First-principles data

With r²SCAN, we obtain for the (10-10) surface of In3Al3P3Sb2As (P31m) (12.6 Å film) an electron affinity of 3.9 eV. Calculations on a (10-10) slab of 2H-SiC (P6_3mc) (film thickness: 13.3 Å, termination: H) with WC yield an electron affinity of 2.4 eV. With SCAN, we obtain for the (110) surface of zinc-blende BP (F-43m) (9.6 Å film) an electron affinity of 5.1 eV. Calculations on the (11-20) surface of Sn2PbSeTe2 (P3m1) (8.8 Å film) with rSCAN yield an electron affinity of 3.9 eV. Calculations on a (100) slab of ordered Mg0.5Zn0.5F2 (P-42_1m) (9.5 Å thin film) with PBEsol+D3(BJ) yield an electron affinity of 4.4 eV. With HSE06@PBE, we obtain for a (111) slab of fluorite CaF2 (9.6 Å thin film) an electron affinity of 1.2 eV. Calculations on a (11-20) slab of InBP2 (R3m) (5.4 Å thin film) with GGA-PBEsol yield an electron affinity of 4.1 eV. With GGA-PBEsol, we obtain for a (11-20) slab of ordered Cd0.5Zn0.5O (R3m) (8.4 Å thin film) an electron affinity of 5.0 eV. With DFT-LDA, we obtain for a (11-20) slab of Zn2HgTe3 (P3m1) (6.6 Å thin film) an electron affinity of 3.8 eV. With r²SCAN, we obtain for a (110)-oriented film of ThSiO4 (approximately 13 Å thick) an electron affinity of 2.5 eV. Calculations on a (001) slab of γ-AlLiO2 (7.8 Å thin film) with GGA-PBEsol yield an electron affinity of 2.6 eV. Calculations on a germanium substitutional on aluminum in a sheet of AlS (1/18 substitution) with HSE (remark: doubtful) yield an electron affinity of 3.5 eV.